Computed values

compound; functional; remark; result
the gas-phase silylation V(N(CH3)2)4 + SiH4 → V(N(CH3)2)3(SiH3) + HN(CH3)2; PW6B95-D3(BJ)//ωB97X-D3(BJ); not checked against measurements; reaction enthalpy at 298 K 77.0 kJ/mol
the gas-phase ligand exchange GeH4 + TiCl4 → GeH3Cl + TiHCl3; PW6B95-D3(BJ)//ωB97X-D3(BJ); not checked against measurements; reaction enthalpy at 298 K 106.8 kJ/mol
Zr(N(CH3)2)4 + HCOOH → Zr(N(CH3)2)3(HCOO) + HN(CH3)2 (gas phase); r2SCAN-D4//ωB97X-D3(BJ); the same calculation in ωB97M-V missed its lab check on transition metals' reaction enthalpies; reaction enthalpy at 298 K -109.7 kJ/mol
homogeneous gas-phase protolytic reaction between ScBr2F and HF producing ScBrF2 and HBr; PW6B95-D3(BJ)//ωB97X-D3(BJ); the same calculation in ωB97M-V missed its lab check on transition metals' reaction enthalpies; reaction enthalpy at 298 K -16.4 kJ/mol
gas-phase oxidative addition TaHCp2 + CH3OH → TaH2(CH3O)Cp2; r2SCAN-D4//ωB97X-D3(BJ); "the same calculation in ωB97M-V missed its lab check on transition metals' reaction enthalpies; strong spin-orbit coupling is left out; the path may end in a higher isomer of the product"; reaction enthalpy at 298 K -145.4 kJ/mol
the gas-phase protolysis Pt(CH3)3Cp + N2H4 → Pt(NH2NH)(CH3)2Cp + CH4; ωB97M-V//ωB97X-D3(BJ); this method missed its lab check on transition metals' reaction enthalpies; "reaction enthalpy at 298 K 5.4 kJ/mol; Gibbs energy of reaction at 100 °C and 1 bar 18.3 kJ/mol; Gibbs energy of reaction at 200 °C and 1 bar 21.5 kJ/mol; Gibbs energy of reaction at 300 °C and 1 bar 24.6 kJ/mol; Gibbs energy of reaction at 400 °C and 1 bar 27.7 kJ/mol"
the gas-phase protolysis SiHCl3 + CH3C(O)OH → SiHCl2OC(CH3)(O) + HCl; ωB97M-V//ωB97X-D3(BJ); -; "reaction enthalpy at 298 K -2.1 kJ/mol; Gibbs energy of reaction at 100 °C and 1 bar 3.9 kJ/mol; Gibbs energy of reaction at 200 °C and 1 bar 5.8 kJ/mol; Gibbs energy of reaction at 300 °C and 1 bar 7.7 kJ/mol; Gibbs energy of reaction at 400 °C and 1 bar 9.5 kJ/mol"
addition reaction OsO4 + HI → OsO3(OH)I in the gas phase; PBE0-D3(BJ)//ωB97X-D3(BJ); not checked against measurements; reaction enthalpy at 298 K 36.2 kJ/mol